Simulation summary

Task: estimate the WC result for N₄NbTa₂Zr in No. 65 (under 4.5 GPa).
Answer: density of states within about 0.2 eV of the Fermi level 0.379 states/eV per atom

Q: What does r2SCAN meta-GGA give for AlW2Mo3 in Pm?
A: The density of states within about 0.2 eV of the Fermi level is 0.504 states/eV per atom.

Task: estimate the DFT (PBEsol) result for CoNiAl2 in P21 (-2% uniaxial strain along [100]).
Answer: density of states within about 0.2 eV of the Fermi level 0.753 states/eV per atom, energy relative to the unstrained cell 3.443 meV/atom and uniaxial stress, positive in tension -4.775 GPa

Task: estimate the r2SCAN meta-GGA result for HfOsSi in No. 189 (uniaxial strain ε = -2.4% along [112̄0]) (remark: doubtful: the average over energy may be far from the value at the Fermi level itself, and can even change the other way).
Answer: density of states within about 0.2 eV of the Fermi level 0.405 states/eV per atom

Q: What does r2SCAN meta-GGA give for Fe₆MnPd in No. 123?
A: The density of states within about 0.2 eV of the Fermi level is 0.636 states/eV per atom, the spin polarisation near the Fermi level is -61.72 % and the largest spin moment on one atom is 3.544 μB.

Task: estimate the DFT (PBEsol) result for perovskite CaH₃Pd in No. 221.
Answer: density of states within about 0.2 eV of the Fermi level 0.138 states/eV per atom

Q: What does WC give for ordered Nb₀.₅Ta₀.₅C in No. 123?
A: The density of states within about 0.2 eV of the Fermi level is 0.331 states/eV per atom and the mean Fermi velocity is 8.596 10⁵ m/s.

Q: What does GFN1-xTB (tight binding) give for CGeSi₂ in No. 115?
A: The density of states within about 0.2 eV of the Fermi level is 0.106 states/eV per atom.